Calculated properties

Q: What does r2SCAN give for a vacant silicon site neighboring a substitutional sulfur impurity at the oxygen site (VSi–SO) in low quartz (SiO₂) (q = 0, point group C1) (remark: the defect's name may not fit its relaxed structure)?
A: The interatomic distance d_S–O from the defect S, averaged over 2 adjacent O atoms is 1.609 angstrom and the net μ_spin is 0 μB.